Simulation summary

The band of the C-H stretch of CH bonded to two C and Hf (8 modes per cell) at the reacting site after the step Si-H* + Hf(MeCp)2Me(OMe) → Si-Hf(MeCp)2(OMe)* + CH4 on hydrogen-terminated silicon (100)-(2×1) with one hydrogen atom at each end of every dimer (1.2 nm² surface cell) was studied in rev-vdW-DF2 (remark: not checked against measurements; the product may have lower forms), where its I_IR per cell (E ⊥ surface) equals 2.9 km/mol.
The band of the Si-O stretch of OH bonded to Hf and Si (one mode per cell) at the reacting site after the step O-HfCl3* + iPrOH → O-HfCl2(OiPr)* + HCl (earlier: HfCl4 binds at O-H and loses Cl as HCl) on SiO₂(101) (α-cristobalite, 4.9 single silanols/nm²) (1.6 nm² surface cell) was studied in r2SCAN+rVV10 (remark: not checked against measurements; the product may have lower forms), where its I_IR per cell (E ⊥ surface) equals 43 km/mol.
Within rev-vdW-DF2, the band of the torsion of CH3 bonded to N (mixed with the skeletal bend at N bonded to two C and In; skeletal bend at In bonded to N and three P; one mode per cell) at the reacting site after the step SiMe3(NMe2) → SiMe3* + NMe2* on InP(110), clean surface (1.5 nm² surface cell) (remark: not checked against measurements; the product may have lower forms) is found to have an I_IR per cell (E ⊥ surface) of 2.2 km/mol.
The band of the Si-C stretch of CH2 bonded to C and Si (2 modes per cell) at the reacting site after the step N-H* + Si(nPr)Cl3 → N-Si(nPr)Cl2* + HCl on (0001) surface of β-Si₃N₄ bearing 6.0 NH₂ and 6.0 NH per square nanometer (1.5 nm² surface cell) was studied in rev-vdW-DF2 (remark: not checked against measurements; the product may have lower forms), where its I_IR per cell (E ⊥ surface) equals 3.5 km/mol.
The band of the Ge-Cl stretch of Cl bonded to Ge (one mode per cell) at the reacting site after the step MoO2Cl2 → MoO2Cl* + Cl* on bare buckled-dimer Ge(100)-p(2×2) surface (1.3 nm² surface cell) was studied in r2SCAN+rVV10 (remark: not checked against measurements; the product may have lower forms), where its I_IR per cell (E ⊥ surface) equals 3.8 km/mol.
Within r2SCAN+rVV10, the band of the antisymmetric Hf-N stretch of N bonded to two C and Hf (mixed with the skeletal bend at N bonded to two C and Hf; rock of CH3 bonded to N; one mode per cell) at the reacting site after the step Hf(NMe2)4 → Hf(NMe2)3* + NMe2* on Ru(0001), with a quarter layer of O in hcp hollows (2×2) (1.0 nm² surface cell) (remark: not checked against measurements; the product may have lower forms) is found to have an I_IR per cell (E ⊥ surface) of 3.6 km/mol.
Within rev-vdW-DF2, the band of the O-H stretch of hydrogen-bonded OH bonded to two Al (one mode per cell) at the reacting site before the step Ru(dmbd)(CO)3 → Ru(dmbd)(CO)2* + CO (dmbd = 2,3-dimethylbutadiene) on hydroxylated α-Al₂O₃(0001) (15.3 bridging OH/nm²) (1.4 nm² surface cell) (remark: not checked against measurements) is found to have an I_IR per cell (E ⊥ surface) of 0.2 km/mol.
The band of the rock of CH2 bonded to C and N (mixed with the rock of CH3 bonded to C; the higher in wavenumber of 2 such; one mode per cell) at the reacting site before the step O-SiH2(NEt2)* + H2O → O-SiH2(OH)* + HNEt2 (earlier: SiH2(NEt2)2 binds at O-H and loses NEt2 as HNEt2) on amorphous InGaZnO4 with 6.9 OH per nm² (1.2 nm² cell) was studied in PBEsol (remark: not checked against measurements; one small patch, and a learned potential made the glass; rough, from few k-points), where its in-plane IR intensity per cell (x + y) equals 89 km/mol.
Within PBEsol, the band of the antisymmetric Mo-O stretch of O bonded to three Mo and Si (the higher in wavenumber of 2 such; one mode per cell) at the reacting site after the step SiMe3(NMe2) → SiMe3* + NMe2* on Mo(110) with O occupying threefold hollows at half-monolayer coverage, (2×1) (1.1 nm² surface cell) (remark: not checked against measurements; the product may have lower forms) is found to have an I_IR per cell (E ⊥ surface) of 0.0 km/mol.
The band of the symmetric Mo-O stretch of O bonded to Cu and Mo (one mode per cell) at the reacting site after the step MoO2Cl2 → MoO2Cl* + Cl* on bare Cu(111) (0.9 nm² cell) was studied in r2SCAN+rVV10 (remark: not checked against measurements; the product may have lower forms), where its I_IR per cell (E ⊥ surface) equals 3.9 km/mol.
Within rev-vdW-DF2, the band of the Si-H stretch of SiH2 bonded to three Ir (the lower in wavenumber of 2 such; one mode per cell) at the reacting site before the step SiH3* → SiH2* + H* (earlier: SiH4 dissociates at its bond to H) on bare iridium (111) substrate (1.0 nm² surface cell) (remark: not checked against measurements; one H had left the Si atom beforehand, which the equation doesn't show) is found to have an I_IR per cell (E ⊥ surface) of 8.9 km/mol.
The band of the antisymmetric N-C stretch of CH3 bonded to N (mixed with the rock of CH3 bonded to N; one mode per cell) at the reacting site after the step SiMe3(NMe2) → SiMe3* + NMe2* on pristine hexagonal La₂O₃(0001) (1.2 nm² surface cell) was studied in rev-vdW-DF2 (remark: not checked against measurements; the product may have lower forms), where its I_IR per cell (E ⊥ surface) equals 0.7 km/mol.
The band of the symmetric N-H stretch of weakly hydrogen-bonded NH2 bonded to Ga (one mode per cell) at the reacting site after the step N-H* + HfCl4 → N-HfCl3* + HCl on NH₂/H-terminated GaN(101̄0) (one NH₂ on each surface Ga, one H on each surface N) (1.0 nm² surface cell) was studied in rev-vdW-DF2 (remark: not checked against measurements; the product may have lower forms), where its I_IR per cell (E ⊥ surface) equals 7.3 km/mol.
Within PBEsol, the band of the bend of OH bonded to two Hf (the 2nd highest in wavenumber of 5 such; one mode per cell) at the reacting site after the step O-H* + TiCl4 → O-TiCl3* + HCl on hydroxylated m-HfO₂(1̄11) (2.3 terminal OH and 2.3 μ-OH per nm²) (1.3 nm² surface cell) (remark: not checked against measurements; the product may have lower forms; rough, from few k-points) is found to have an in-plane IR intensity per cell (x + y) of 110 km/mol.
Within r2SCAN+rVV10, the band of the antisymmetric C-H stretch of CH3 bonded to Si (6 modes per cell) at the reacting site after the step SiMe3(NMe2) → SiMe3* + NMe2* on bare rhodium (111) substrate (1.0 nm² surface cell) (remark: not checked against measurements; the product may have lower forms) is found to have an I_IR per cell (E ⊥ surface) of 27 km/mol.
The band of the antisymmetric C-H stretch of CH3 bonded to C (the higher in wavenumber of 2 such; 2 modes per cell) at the reacting site after the step Ru(dmbd)(CO)3 → Ru(dmbd)(CO)2* + CO* (dmbd = 2,3-dimethylbutadiene) on bare tungsten (110) substrate (1.1 nm² surface cell) was studied in PBEsol (remark: not checked against measurements; the product may have lower forms), where its I_IR per cell (E ⊥ surface) equals 2.1 km/mol.